Calculated properties

formula  symmetry  measured  method  result
Na3TlI4 (sodium thallium iodide)  Cmcm  -  HSE06 hybrid DFT  calculated lowest direct bandgap 2.79 eV
rocksalt barium monoxide  Fm-3m  density 5.992 g/cm³ (cubic, single crystal, 298 K), cohesive energy 5.12 eV per atom (atomization enthalpy at 298 K, from measured heats, thermochemical cycle)  r²SCAN+rVV10  mass density 6.06 g/cm³; crystal binding energy relative to isolated atoms 5.37 eV per atom